Cs2LiBiF6 (Fm-3m), gap: HSE06, wavelength: 589, thickness: 500 by an independent-particle absorption spectrum (r²SCAN, shifted to HSE06's gap) → Abbe number (ν_d) 48.8